{"compound": "BaFe2P2I2", "space_group": "Immm", "system": "spin-restricted", "method": "DFT (PBEsol)", "electronic DOS in a window of about ±0.4 eV centered on the Fermi energy [states/eV per atom]": 0.839}
{"compound": "Hf2ZrMoN4", "space_group": "P3m1", "method": "DFT-LDA", "electronic DOS in a window of about ±0.4 eV centered on the Fermi energy [states/eV per atom]": 0.408}
{"compound": "ScB2N3", "space_group": "P6_3/mmc", "method": "rev-vdW-DF2", "electronic DOS in a window of about ±0.4 eV centered on the Fermi energy [states/eV per atom]": 0.229}
{"compound": "MnFePtNi", "space_group": "Pmm2", "method": "DFT (PBE)", "remark": "doubtful", "electronic DOS in a window of about ±0.4 eV centered on the Fermi energy [states/eV per atom]": 0.961, "maximum spin magnetic moment on a single atom [Bohr magnetons]": 3.454}
{"compound": "ScFe6Ga6", "space_group": "Immm", "method": "DFT (PBE)", "electronic DOS in a window of about ±0.4 eV centered on the Fermi energy [states/eV per atom]": 0.499, "spin polarisation in the vicinity of the Fermi level [%]": -21.76, "maximum spin magnetic moment on a single atom [Bohr magnetons]": 1.877}
{"compound": "HfVN2", "space_group": "P4/mmm", "system": "ferromagnetic (001) sheets with alternating magnetization", "method": "DFT (PBEsol)", "electronic DOS in a window of about ±0.4 eV centered on the Fermi energy [states/eV per atom]": 0.667, "maximum spin magnetic moment on a single atom [Bohr magnetons]": 0.920, "ΔE with respect to the FM-initialized state [meV per V atom]": -10.65}
{"compound": "VNb2TaO8", "space_group": "P2/m", "system": "-1.5% biaxial strain in the (100) plane", "method": "r2SCAN meta-GGA", "electronic DOS in a window of about ±0.4 eV centered on the Fermi energy [states/eV per atom]": 0.348, "spin polarisation in the vicinity of the Fermi level [%]": 34.26, "maximum spin magnetic moment on a single atom [Bohr magnetons]": 1.979}
{"compound": "NbZr2MoB8", "space_group": "Pmmm", "method": "WC", "electronic DOS in a window of about ±0.4 eV centered on the Fermi energy [states/eV per atom]": 0.294}
{"compound": "HfZr2Ni3", "space_group": "Amm2", "system": "+2.4% [100] uniaxial strain", "method": "DFT (PBEsol)", "electronic DOS in a window of about ±0.4 eV centered on the Fermi energy [states/eV per atom]": 0.790}
{"compound": "nickel", "system": "spin-restricted", "method": "DFT (PBEsol)", "remark": "doubtful: the average over energy may be far from the value at the Fermi level itself, and can even change the other way", "electronic DOS in a window of about ±0.4 eV centered on the Fermi energy [states/eV per atom]": 2.112}
{"compound": "Nb2CN", "space_group": "P4/mmm", "method": "DFT (PBEsol)", "electronic DOS in a window of about ±0.4 eV centered on the Fermi energy [states/eV per atom]": 0.415, "energy per atom referenced to the Imma atomic arrangement [meV per atom]": 13.83}
{"compound": "WFe", "space_group": "Cmmm", "system": "-3.6% biaxial strain in the (001) plane", "method": "DFT (PBEsol)", "electronic DOS in a window of about ±0.4 eV centered on the Fermi energy [states/eV per atom]": 0.788, "maximum spin magnetic moment on a single atom [Bohr magnetons]": 1.905, "energy difference ΔE with respect to the unstrained lattice [meV per atom]": 64.45, "mean in-plane stress σ_∥ (positive = tensile) [GPa]": -23.06}
{"compound": "ZrTiNb4N6", "space_group": "C2", "system": "biaxially strained by -0.8% in the (001) plane", "method": "r2SCAN meta-GGA", "electronic DOS in a window of about ±0.4 eV centered on the Fermi energy [states/eV per atom]": 0.352, "energy difference ΔE with respect to the unstrained lattice [meV per atom]": 2.040, "mean in-plane stress σ_∥ (positive = tensile) [GPa]": -3.743}
{"compound": "molybdenum", "space_group": "I4/mmm", "method": "DFT (PBE)", "electronic DOS in a window of about ±0.4 eV centered on the Fermi energy [states/eV per atom]": 0.948}
{"compound": "SnGeSi5C5", "space_group": "Cm", "system": "biaxially strained by -1% in the (001) plane", "method": "GFN1-xTB (tight binding)", "electronic DOS in a window of about ±0.4 eV centered on the Fermi energy [states/eV per atom]": 0.180}
{"compound": "ZrPt3Se5Te3", "space_group": "P3m1", "system": "biaxially strained by +1% in the (0001) plane", "method": "PBE+D3(BJ)", "electronic DOS in a window of about ±0.4 eV centered on the Fermi energy [states/eV per atom]": 0.338, "energy difference ΔE with respect to the unstrained lattice [meV per atom]": 2.135, "mean in-plane stress σ_∥ (positive = tensile) [GPa]": 1.487}